Computed values

Within r2SCAN, HfZrPd4In2 (P-6m2) is found to have a quadrupole coupling size (Zr) of 29.9 MHz, a highest NQR line (Zr) of 8.97 MHz, a field gradient Vzz (In) of 20.8 ×10²¹ V/m², a field gradient's asymmetry (In) of 0.00, a quadrupole coupling size (In) of 389 MHz and a highest NQR line (In) of 64.8 MHz.
Within r2SCAN, the strontium nickel indium antimonide Sr2Ni4InSb3 (P-4m2) is found to have a quadrupole coupling size (In) of 178 MHz and a highest NQR line (In) of 29.7 MHz.
Ti3Pt2Ga3 (P-62m) was studied in r2SCAN, where its quadrupole coupling size (Ga) equals 30.2 MHz and its highest NQR line (Ga) equals 15.8 MHz.
the zirconium titanium antimonide ZrTiSb (I4/mmm) was studied in r2SCAN, where its quadrupole coupling size (Ti) equals 17.5 MHz, its highest NQR line (Ti) equals 3.76 MHz, its field gradient Vzz (Sb) equals 1.22 ×10²¹ V/m², its field gradient's asymmetry (Sb) equals 0.28, its quadrupole coupling size (Sb) equals 16.1 MHz and its highest NQR line (Sb) equals 4.75 MHz.
Within r2SCAN, VPd6Ga intermetallic (P4/mmm) is found to have a quadrupole coupling size (Ga) of 2.18 MHz and a highest NQR line (Ga) of 1.09 MHz.
TlBa2LaCu2O7 (Pmm2) was studied in r2SCAN+U, where its quadrupole coupling size (Cu) equals 48.0 MHz and its highest NQR line (Cu) equals 24.0 MHz.
chromium antimony trisulfide (Pnma) was studied in r2SCAN+rVV10, where its quadrupole coupling size (Sb) equals 269 MHz and its highest NQR line (Sb) equals 80.3 MHz.
Within r2SCAN+rVV10, CsAg3ZrTe4 (P21/m) is found to have a quadrupole coupling size (Zr) of 2.13 MHz and a highest NQR line (Zr) of 0.626 MHz.